First-principles data

A C atom (in a molecule with no bond to the surface; bonded to 2 H and 2 C) of intact adsorbed Si(nPr)Cl3 on clean (111) surface of copper (areal coverage of 1.14 per square nanometer) was studied in r²SCAN ΔSCF on r²SCAN+rVV10 geometries (remark: its lab check passed, but had no case like this; at best metastable, as a reacted form is lower), where its core-level C 1s binding energy (from the Fermi level, calibrated to one measured line) equals 285.03 eV.

A C atom (bonded to H, 2 C and Hf, and to 3 Ta of the surface) of intact adsorbed HfCp(NMe2)3 on bare Ta(110) (coverage 0.81 per nm²) was studied in PBEsol ΔSCF on r²SCAN+rVV10 geometries (remark: its lab check passed, but had no case like this; partly dissociated, with a bond stretched by over 18%), where its core-level C 1s binding energy (from the Fermi level, calibrated to one measured line) equals 285.33 eV.

A C atom (bonded to 3 H and C, and to Ru of the surface) of intact adsorbed Mo(NtBu)2(NMe2)2 on clean (0001) surface of ruthenium (areal coverage of 0.63 per square nanometer) was studied in RPBE ΔSCF on r²SCAN+rVV10 geometries (remark: its lab check passed, but had no case like this; partly dissociated, with a bond stretched by over 18%), where its core-level C 1s binding energy (from the Fermi level, calibrated to one measured line) equals 284.32 eV.

Within PBEsol ΔSCF on r²SCAN+rVV10 geometries, a C atom (bonded to 3 H and C; one of 3 alike) of intact adsorbed tBuOH on surface-hydroxylated m-HfO2(-111) (2.3 OH_t and 2.3 OH_br per nm²) (areal coverage of 0.76 per square nanometer) (remark: its lab check passed, but had no case like this) is found to have a core-level C 1s binding energy (from the vacuum level of the adsorbate-free surface, calibrated to one measured line) of 289.93 eV.

Within HSE06 ΔSCF on r²SCAN+rVV10 geometries, a C atom (in C12H33HfN4; bonded to 3 H and N; one of 4 alike) of reacted Hf(NEtMe)4 (turned into C12H33HfN4 (with H from the slab, on Ga and O)) on a-InGaZnO4 (6.9 OH/nm²) (areal coverage of 0.43 per square nanometer) (remark: its lab check passed, but had no case like this; one small patch, and a learned potential made the glass; the surface is metastable, as it has a lower form; other products may be lower) is found to have a core-level C 1s binding energy (from the vacuum level of the adsorbate-free surface, calibrated to one measured line) of 290.11 eV.

A C atom (bonded to 2 O and C) of intact adsorbed acetic acid on bare a-Al2O3 (areal coverage of 0.90 per square nanometer) was studied in PBEsol ΔSCF on r²SCAN+rVV10 geometries (remark: one small patch, and a learned potential made the glass; at best metastable, as a reacted form is lower; less sure, as electrons probably drifted into a level that the hole pulls down), where its core-level C 1s binding energy (from the vacuum level of the adsorbate-free surface, calibrated to one measured line) equals 295.59 eV.

Within HSE06 ΔSCF on r²SCAN+rVV10 geometries, a C atom (in a molecule with no bond to the surface; bonded to 2 H, O and C) of intact adsorbed SiMe3(OEt) on dimerized Si(100) (2×1) fully covered by OH/H pairs, one per dimer, with the OH groups in line along one side of the row (areal coverage of 0.85 per square nanometer) (remark: its lab check passed, but had no case like this; the surface is metastable, as it has a lower form) is found to have a core-level C 1s binding energy (from the vacuum level of the adsorbate-free surface, calibrated to one measured line) of 291.84 eV.

Within PBEsol ΔSCF on r²SCAN+rVV10 geometries, a C atom (in C2H5N; bonded to 2 H and N, and to Ir of the surface) of the adsorbed product of the step NMe2* → MeN=CH2* + H* (earlier: NMe2 is adsorbed alone) on clean (111) surface of iridium (areal coverage of 0.98 per square nanometer) (remark: its lab check passed, but had no case like this; the product may have lower forms) is found to have a core-level C 1s binding energy (from the Fermi level, calibrated to one measured line) of 284.16 eV.

A C atom (in C2H4O; bonded to 3 H and C) of reacted MeCHO (turned into C2H5O2 (with OH from the slab, on Ti)) on TiO2(001) (anatase, hydroxylated, terminal OH at 4.7 nm⁻²) (areal coverage of 0.78 per square nanometer) was studied in r²SCAN ΔSCF on r²SCAN+rVV10 geometries (remark: the real surface's full reconstruction is left out; other products may be lower), where its core-level C 1s binding energy (from the vacuum level of the adsorbate-free surface, calibrated to one measured line) equals 290.13 eV.

A C atom (in C2H6In; bonded to 3 H and In; one of 2 alike) of the adsorbed product of the step O-H* + InMe3 → O-InMe2* + CH4 on Si0.5Ge0.5(100) with Si–OH and Ge–H on every dimer, alternating sides along the dimer row (areal coverage of 0.82 per square nanometer) was studied in PBEsol ΔSCF on r²SCAN+rVV10 geometries (remark: its lab check passed, but had no case like this; one random arrangement of the alloy; the product may have lower forms), where its core-level C 1s binding energy (from the vacuum level of the adsorbate-free surface, calibrated to one measured line) equals 288.60 eV.

A C atom (bonded to 3 H and N; one of 8 alike) of intact adsorbed Ti(NMe2)4 on bare, unpassivated (110) GaAs (areal coverage of 0.74 per square nanometer) was studied in r²SCAN ΔSCF on r²SCAN+rVV10 geometries (remark: its lab check passed, but had no case like this), where its core-level C 1s binding energy (from the vacuum level of the adsorbate-free surface, calibrated to one measured line) equals 291.20 eV.

Within r²SCAN ΔSCF on r²SCAN+rVV10 geometries, a C atom (in C12H33HfN4; bonded to 3 H and C; one of 4 alike) of reacted Hf(NEtMe)4 (turned into C12H33HfN4 (with H from the slab, on O)) on β-Si3N4(0001) with 6.0 OH and 6.0 NH per nm² (coverage 0.67 per nm²) (remark: its lab check passed, but had no case like this; the surface is metastable, as it has a lower form; other products may be lower) is found to have a core-level C 1s binding energy (from the vacuum level of the adsorbate-free surface, calibrated to one measured line) of 290.40 eV.

A C atom (in CHO2; bonded to H and 2 O) of reacted HCOOH (split into CHO2 (on Ga) and H (on O)) on OH-terminated β-Ga2O3(010) with 5.8 terminal and 5.8 bridging hydroxyls per nm² (areal coverage of 0.73 per square nanometer) was studied in HSE06 ΔSCF on r²SCAN+rVV10 geometries (remark: its lab check passed, but had no case like this; other products may be lower; less sure, as electrons probably drifted into a level that the hole pulls down), where its core-level C 1s binding energy (from the vacuum level of the adsorbate-free surface, calibrated to one measured line) equals 294.03 eV.

Within PBEsol ΔSCF on r²SCAN+rVV10 geometries, a C atom (bonded to H and 2 C; one of 4 alike) of intact adsorbed benzotriazole on adsorbate-free CoSi2(111) cut to expose an intact Si-Co-Si sandwich layer (areal coverage of 0.91 per square nanometer) (remark: its lab check passed, but had no case like this) is found to have a core-level C 1s binding energy (from the Fermi level, calibrated to one measured line) of 284.66 eV.

Within HSE06 ΔSCF on r²SCAN+rVV10 geometries, a C atom (in a molecule with no bond to the surface; bonded to 2 H and 2 C) of intact adsorbed Si(nPr)(OMe)3 on hydroxylated α-cristobalite SiO2(101) (single silanols, 4.9 OH/nm²) (areal coverage of 0.61 per square nanometer) (remark: its lab check passed, but had no case like this) is found to have a core-level C 1s binding energy (from the vacuum level of the adsorbate-free surface, calibrated to one measured line) of 291.23 eV.

Within RPBE ΔSCF on r²SCAN+rVV10 geometries, a C atom (in C5H4N; bonded to N and C, and to O of the surface) of reacted pyridine (split into C5H4N (on O and Pt) and H (on Pt)) on 0.25 ML O(fcc)/Pt(111)-(2×2) (areal coverage of 0.94 per square nanometer) (remark: its lab check passed, but had no case like this; other products may be lower) is found to have a core-level C 1s binding energy (from the Fermi level, calibrated to one measured line) of 286.22 eV.

A C atom (in C5H5MgO3; bonded to H, O and 2 C; one of 2 alike) of the adsorbed product of the step O-Mg(C5H5)* + O3 → O-Mg(C5H5O3)* (earlier: MgCp2 binds at O-H and loses Cp as CpH) on hydroxylated MgO(111), with 13.1 bridging OH per nm² (coverage 1.09 per nm²) was studied in r²SCAN ΔSCF on r²SCAN+rVV10 geometries (remark: its lab check passed, but had no case like this; the product may have lower forms), where its core-level C 1s binding energy (from the vacuum level of the adsorbate-free surface, calibrated to one measured line) equals 289.33 eV.

A C atom (in C8H20N2OTa; bonded to 2 H, N and C; C-N 1.47 Å, C-C 1.52 Å) of the adsorbed product of the step O-Ta(NtBu)(NEt2)2* + H2O → O-Ta(NtBu)(NEt2)(OH)* + HNEt2 (earlier: Ta(NtBu)(NEt2)3 binds at O-H and loses NEt2 as HNEt2) on a-Ta2O5 (4.7 OH/nm²) (areal coverage of 0.79 per square nanometer) was studied in HSE06 ΔSCF on r²SCAN+rVV10 geometries (remark: its lab check passed, but had no case like this; one small patch, and a learned potential made the glass; the surface is metastable, as it has a lower form; the product may have lower forms), where its core-level C 1s binding energy (from the vacuum level of the adsorbate-free surface, calibrated to one measured line) equals 290.84 eV.

Within HSE06 ΔSCF on r²SCAN+rVV10 geometries, a C atom (bonded to 3 H and N; one of 2 alike) of intact adsorbed HNMe2 on bare, unpassivated (10-10) GaN (areal coverage of 1.01 per square nanometer) (remark: its lab check passed, but had no case like this) is found to have a core-level C 1s binding energy (from the vacuum level of the adsorbate-free surface, calibrated to one measured line) of 291.52 eV.

Within RPBE ΔSCF on r²SCAN+rVV10 geometries, a C atom (bonded to 3 C, and to W of the surface) of intact adsorbed Ru(EtCp)2 on clean (110) surface of tungsten (areal coverage of 0.88 per square nanometer) (remark: its lab check passed, but had no case like this; partly dissociated, with a bond stretched by over 18%) is found to have a core-level C 1s binding energy (from the Fermi level, calibrated to one measured line) of 283.87 eV.

A C atom (in C10H9Ni; bonded to 2 C, and to 3 Mo of the surface) of reacted NiCp2 (split into C10H9Ni (on Mo) and H (on Mo)) on clean (110) surface of molybdenum (areal coverage of 0.89 per square nanometer) was studied in r²SCAN ΔSCF on r²SCAN+rVV10 geometries (remark: its lab check passed, but had no case like this; other products may be lower), where its core-level C 1s binding energy (from the Fermi level, calibrated to one measured line) equals 283.61 eV.

A C atom (in C6H12NSi2; bonded to 3 H and Si; C-Si 1.86 Å) of reacted SiMe3(NHSiMe3) (split into C6H12NSi2 (on Ti) and 7 × H (on Ti)) on bare Ti(0001) (coverage 0.84 per nm²) was studied in RPBE ΔSCF on r²SCAN+rVV10 geometries (remark: its lab check passed, but had no case like this; other products may be lower; the hole is probably overscreened in this small cell; a charge-transfer final state, so the main line may lie higher), where its core-level C 1s binding energy (from the Fermi level, calibrated to one measured line) equals 284.77 eV.

A C atom (bonded to 3 H and N; C-N 1.45 Å; one of 4 alike) of intact adsorbed HfCp(NMe2)3 on hydroxylated wurtzite ZnO(0001) surface with 5.6 OH per nm² in bridge sites (areal coverage of 0.92 per square nanometer) was studied in r²SCAN ΔSCF on r²SCAN+rVV10 geometries (remark: its lab check passed, but had no case like this; the slab has an unscreened polarization field; partly dissociated, with a bond stretched by over 18%; the slab's own field lowers the top's lines by roughly 0.2 eV against the substrate's; a bond of the surface opens), where its core-level C 1s binding energy (from the vacuum level of the adsorbate-free surface, calibrated to one measured line) equals 287.86 eV.

Within PBEsol ΔSCF on r²SCAN+rVV10 geometries, a C atom (in C2H3O2; bonded to 2 O and C) of reacted acetic acid (split into C2H3O2 (on Zr) and H (on O)) on hydroxylated m-ZrO2(001) slab with 7.5 bridge-bonded OH per nm² of surface (areal coverage of 0.93 per square nanometer) (remark: its lab check passed, but had no case like this; other products may be lower; less sure, as electrons probably drifted into a level that the hole pulls down) is found to have a core-level C 1s binding energy (from the vacuum level of the adsorbate-free surface, calibrated to one measured line) of 293.34 eV.